Simulation summary

Crystal & Space group & Case & Functional & Remark & Electron effective mass [m_e] & measured \\
\hline
calcite CaCO$_{3}$ & R$\bar{3}$c, #167 & - & DFT (PBEsol) & - & 1.73 & - \\
W$_{2}$GaCuO$_{8}$ & P2, #3 & - & DFT (PBEsol) & - & 1.58 & - \\
Pt$_{2}$RbS$_{3}$ & R$\bar{3}$m, #166 & - & DFT (r2SCAN) & - & 0.50 & - \\
GaVO4 & P-421m & - & DFT (PBE) & - & 1.04 & - \\
Sr2TiSnO6 & I4/m & +1% biaxial strain in the (001) plane & DFT (PBEsol) & - & 0.62 & - \\
ordered CdSe$_{0.5}$Te$_{0.5}$ & Cm, #8 & +2% biaxial strain in (001), no Poisson relaxation & DFT (PBEsol) & doubtful: the gap is so narrow that the bands may be inverted & 0.04 & - \\
AuRbSe & Cmcm, #63 & (100) biaxial strain, ε = +2.4% & DFT (r2SCAN) & - & 0.42 & - \\
MgCd3Se4 & Amm2 & -3% uniaxial strain along [100] & DFT (PBE) & - & 0.09 & - \\
Si$_{3}$CO$_{8}$ & C2, #5 & (001) biaxial strain, ε = -1.5% & GLLB-SC & - & 0.56 & - \\
Zr$_{2}$HfSiO$_{8}$ & I$\bar{4}$, #82 & under an applied pressure of 5 GPa & DFT (PBE) & doubtful & 2.82 & - \\
SnSi4C5 & R3m & +1% biaxial strain in the (0001) plane, other dimensions held & PBE+D3 & - & 0.37 & - \\
WSnO$_{5}$ & I4mm, #107 & under an applied pressure of 6 GPa & DFT-LDA & doubtful & 1.19 & - \\
SnMgSeTe & P3m1 & on the lattice of PbMgSeTe & DFT (r2SCAN) & - & 0.38 & - \\
ZrGeSi$_{2}$O$_{8}$ & P3, #143 & under an applied pressure of 8 GPa & DFT (PBE) & - & 0.64 & - \\
Zr$_{2}$PbBaO$_{6}$ & Amm2, #38 & - & DFT (PBEsol) & - & 0.62 & - \\
Ga2Al3Sb5 & Cm & - & GLLB-SC & doubtful & 0.07 & - \\
24R-SiC & - & +2.4% shear deformation between [0001] and [1$\bar{1}$00] & GFN1-xTB (tight binding) & - & 0.62 & unstrained SiC (α, wurtzite, P63mc): electron mass = 0.6 m_e \\
SnHf$_{2}$O$_{6}$ & P$\bar{3}$m1, #164 & - & LDA (VWN) & - & 0.60 & - \\
MgZn4S5 & R3m & - & PW91 & - & 0.19 & - \\
GaAuC$_{2}$O$_{6}$ & R$\bar{3}$, #148 & - & DFT (PBE) & - & 0.68 & - \\
ZnCdSSe & P3m1, #156 & same cell size and shape as MgZnSSe & DFT (PBE) & - & 0.12 & - \\
Sc2YGa2N5 & R3m & - & DFT (PBEsol) & - & 0.41 & - \\
high-temperature clinoenstatite (MgSiO3) & C2/c & - & DFT (r2SCAN) & - & 0.41 & - \\
ordered Sn$_{2.25}$Si$_{0.75}$O$_{4}$ & C222, #21 & +3% biaxial strain in (001), no Poisson relaxation & DFT (r2SCAN) & doubtful & 0.58 & - \\